Calculated properties

Task: estimate the HSE06 with spin–orbit coupling result for holes in ThGa2 (I41/amd).
Answer: maximum S²σ/τ at room temperature for abs(S) ≥ 100 μV/K 40 ×10¹⁰ W/(m K² s) and maximum S²σ/τ at 900 K for abs(S) ≥ 100 μV/K 100 ×10¹⁰ W/(m K² s)

Q: What does r²SCAN give for CaZnSbF (P4/nmm, tetragonal)?
A: The single-axis rms displacement u_rms (Ca, 0 K) is 0.056 Å, the single-axis rms displacement u_rms (Zn, 0 K) is 0.052 Å, the single-axis rms displacement u_rms (Sb, 0 K) is 0.041 Å and the single-axis rms displacement u_rms (F, 0 K) is 0.065 Å.

Q: What does r²SCAN give for the lanthanum hafnium tantalum oxide LaHfTaO6 (P-31c, trigonal)?
A: The single-axis rms displacement u_rms (La, 0 K) is 0.036 Å, the single-axis rms displacement u_rms (Hf, 0 K) is 0.030 Å, the single-axis rms displacement u_rms (Ta, 0 K) is 0.029 Å and the single-axis rms displacement u_rms (O, 0 K) is 0.057 Å.

Q: What does r2SCAN+U give for MgMn2V2O8 (Amm2) (at 600 K)?
A: The wavenumber below which modes carry 50% of the heat in a polycrystal with 100 nm grains is 78 cm^-1 and the wavenumber below which modes carry 90% of the heat in a polycrystal with 100 nm grains is 329 cm^-1.

Q: What does r²SCAN give for the ruthenium iridium fluoride RuIrF6 (R-3, rhombohedral) (at T = 600 K)?
A: The lattice heat conductivity is 8.2 W/(m K), the isotopically pure lattice thermal conductivity is 8.2 W/(m K), the lattice thermal conductivity at a grain size of 100 nm is 6.4 W/(m K), the thermal diffusivity α (lattice only) is 2.6 mm²/s, the constant-volume heat capacity is 3.21 MJ/(m³ K) and the heat-capacity-weighted anharmonic phonon linewidth as a percentage of frequency is 4.4.

Q: What does r2SCAN+U give for YMnGeO5 (P-1) (at 300 K)?
A: The wavenumber below which modes carry 50% of the heat in a polycrystal with 100 nm grains is 88 cm^-1 and the wavenumber below which modes carry 90% of the heat in a polycrystal with 100 nm grains is 333 cm^-1.

Q: What does r2SCAN with spin–orbit coupling give for n-type carriers in ordered Hf0.5Zr0.5O2 (P-4m2, tetragonal)?
A: The Seebeck coefficient (1e+18 cm⁻³ doping, 900 K) is -742 μV K⁻¹, the Seebeck coefficient (1e+19 cm⁻³ doping, 900 K) is -544 μV K⁻¹, the Seebeck coefficient (1e+20 cm⁻³ doping, 900 K) is -352 μV K⁻¹ and the Seebeck coefficient (1e+21 cm⁻³ doping, 900 K) is -190 μV K⁻¹.

Task: estimate the r2SCAN with spin–orbit coupling result for positive charge carriers (holes) in Ba3ZnNb2O9 (barium zinc niobate) (P-3m1, trigonal).
Answer: Seebeck coefficient (1e+18 cm⁻³ doping, 900 K) 876 μV K⁻¹, Seebeck coefficient (1e+19 cm⁻³ doping, 900 K) 678 μV K⁻¹, Seebeck coefficient (1e+20 cm⁻³ doping, 900 K) 479 μV K⁻¹ and Seebeck coefficient (1e+21 cm⁻³ doping, 900 K) 282 μV K⁻¹

Q: What does HSE06 with spin–orbit coupling give for n-type carriers in SrSbSe2F (P4/nmm, tetragonal)?
A: The maximum S²σ/τ at room temperature for abs(S) ≥ 100 μV/K is 10 ×10¹⁰ W/(m K² s) and the maximum S²σ/τ at 600 K for abs(S) ≥ 100 μV/K is 72 ×10¹⁰ W/(m K² s).

Q: What does HSE06 with spin–orbit coupling give for n-type carriers in NaPF6 (sodium hexafluorophosphate) (Fm-3m, cubic)?
A: The Seebeck coefficient (1e+18 cm⁻³ doping, 900 K) is -578 μV K⁻¹, the Seebeck coefficient (1e+19 cm⁻³ doping, 900 K) is -381 μV K⁻¹ and the Seebeck coefficient (1e+20 cm⁻³ doping, 900 K) is -193 μV K⁻¹.

Q: What does r²SCAN give for the strontium bismuth oxide Sr2Bi2O5 (P21/m, monoclinic)?
A: The E_form is -2.13 eV atom⁻¹.

Q: What does r²SCAN give for Sr3AlN3 (P63/m) (at 300 K)?
A: The lattice heat conductivity is 5.1 W/(m K), the isotopically pure lattice thermal conductivity is 5.1 W/(m K), the lattice thermal conductivity at a grain size of 100 nm is 3.1 W/(m K), the thermal diffusivity α (lattice only) is 2.8 mm²/s, the constant-volume heat capacity is 1.79 MJ/(m³ K) and the heat-capacity-weighted anharmonic phonon linewidth as a percentage of frequency is 2.0.